Calculated properties

Crystal & Symmetry & Case & Theory & Remark & Result \\
\hline
VMoC & P3m1, #156 & - & GGA-PBEsol & - & DOS within ~0.4 eV of E$_F$ 0.483 states/eV per atom; Hill shear modulus 155.4 GPa; Young's modulus E in the Hill approximation 389.1 GPa; stiffness matrix element C11 516.8 GPa; stiffness matrix element C12 120.2 GPa; stiffness matrix element C13 150.6 GPa \\
Fe$_5$CoPd$_2$Ni$_2$ & P4/mmm, #123 & manganese on the iron site (next to 4 Co, 4 Fe and 4 Ni), 20% Mn-doped & GGA-PBEsol & - & DOS within ~0.4 eV of E$_F$ 0.950 states/eV per atom; spin polarisation near the Fermi level -36.64 %; net spin magnetic moment per cell 18 Bohr magnetons; maximum local spin moment 3.053 Bohr magnetons \\
AuCu$_3$ & P6$_3$/mmc, #194 & - & HSE & - & DOS within ~0.4 eV of E$_F$ 0.253 states/eV per atom \\
AuCuSn & P4/nmm & - & DFT-LDA & doubtful & DOS within ~0.4 eV of E$_F$ 0.334 states/eV per atom \\
Co2HfSi2 & I4/mmm & - & BLYP & - & DOS within ~0.4 eV of E$_F$ 0.556 states/eV per atom \\
Mg$_4$In$_4$Sn & I4/mmm, #139 & neutral magnesium self-interstitial, cell size N$_{atoms}$ = 27 & r2SCAN+rVV10 & - & DOS within ~0.4 eV of E$_F$ 0.354 states/eV per atom \\
YIrZn & P31m, #157 & neutral yttrium self-interstitial, cell size N$_{atoms}$ = 27 & HSE & doubtful: a label or description may not fit the structure that was computed & DOS within ~0.4 eV of E$_F$ 0.439 states/eV per atom \\
TiNi$_6$Ge & P4/mmm, #123 & copper on the nickel site (next to 8 Ni and 4 Ti), sublattice concentration 1/24 & r²SCAN & - & DOS within ~0.4 eV of E$_F$ 0.477 states/eV per atom \\
MnCu$_4$ZnAl$_2$ & P4/mmm, #123 & neutral copper vacancy, cell size N$_{atoms}$ = 32 & optB88-vdW & - & DOS within ~0.4 eV of E$_F$ 0.388 states/eV per atom; spin polarisation near the Fermi level -19.15 %; net spin magnetic moment per cell 12.46 Bohr magnetons; maximum local spin moment 3.235 Bohr magnetons \\
WPt8 & I4/mmm & - & rSCAN & - & DOS within ~0.4 eV of E$_F$ 0.820 states/eV per atom \\
Ca2Mg3Pd & R-3m & - & HSE12 & - & DOS within ~0.4 eV of E$_F$ 0.435 states/eV per atom \\
Pt$_2$S$_3$ (platinum sesquisulfide) & C2/m, #12 & selenium on the sulfur site (site 3 of 3), sublattice concentration 1/18 & optB88-vdW & - & DOS within ~0.4 eV of E$_F$ 0.246 states/eV per atom \\